crystal  space group  functional  result
Zr₃NbV₈  R3m  r2SCAN  zirconium 4d density of states at the Fermi energy per eV per zirconium atom 1.33; niobium 4d density of states at the Fermi energy per eV per niobium atom 1.04; vanadium 3d density of states at the Fermi energy per eV per vanadium atom 1.27
SnBi₃Sb₄  Amm2  r²SCAN+rVV10  tin 5s density of states at the Fermi energy per eV per tin atom 0.22; tin 5p density of states at the Fermi energy per eV per tin atom 0.32; bismuth 6s density of states at the Fermi energy per eV per bismuth atom 0.037; bismuth 6p density of states at the Fermi energy per eV per bismuth atom 0.28; antimony 5s density of states at the Fermi energy per eV per antimony atom 0.040; antimony 5p density of states at the Fermi energy per eV per antimony atom 0.40
Ti₅Si₂As  I4/mcm  r2SCAN  titanium 3d density of states at the Fermi energy per eV per titanium atom 1.17; silicon 3p density of states at the Fermi energy per eV per silicon atom 0.14; arsenic 4s density of states at the Fermi energy per eV per arsenic atom 0.012; arsenic 4p density of states at the Fermi energy per eV per arsenic atom 0.060
MoCo₂Zn  Fm3̄m  r2SCAN  molybdenum 4d density of states at the Fermi energy per eV per molybdenum atom 0.43; cobalt 3d density of states at the Fermi energy per eV per cobalt atom 0.24; zinc 3d density of states at the Fermi energy per eV per zinc atom 0.010
Zr₆Cu₁₆Al₇  Fm3̄m  r2SCAN  zirconium 4d density of states at the Fermi energy per eV per zirconium atom 0.98; copper 3d density of states at the Fermi energy per eV per copper atom 0.11; aluminum 3p density of states at the Fermi energy per eV per aluminum atom 0.29
Ru₂GeP  P2₁/c  r2SCAN  ruthenium 4d density of states at the Fermi energy per eV per ruthenium atom 0.43; germanium 4s density of states at the Fermi energy per eV per germanium atom 0.014; germanium 4p density of states at the Fermi energy per eV per germanium atom 0.10; phosphorus 3p density of states at the Fermi energy per eV per phosphorus atom 0.10
Ti3Rh2Zn  P4/mmm  r2SCAN  titanium 3d density of states at the Fermi energy per eV per titanium atom 1.21; rhodium 4d density of states at the Fermi energy per eV per rhodium atom 0.69; zinc 3d density of states at the Fermi energy per eV per zinc atom 0.017
In  R3̄m  r2SCAN  indium 5s density of states at the Fermi energy per eV per indium atom 0.090; indium 5p density of states at the Fermi energy per eV per indium atom 0.30